First-principles data

Ta self-diffusion along the Σ7 (321)[-111] symmetric tilt grain boundary in bcc Ta | PBEsol (remark: the same calculation in r2SCAN missed its lab check; metastable, as the host can rebuild around the defect; may depend on the cell's width) | activation energy in the easiest direction minus the bulk's: -1.72 eV
GB diffusion of Ir in the Σ5 (210)[001] symmetric tilt GB of fcc Rh | RPBE (remark: the same calculation in r2SCAN missed its lab check; may depend on the cell's width) | activation energy in the easiest direction minus the bulk's: -1.78 eV | activation energy in the easiest direction minus the bulk's, plus the segregation energy: -1.81 eV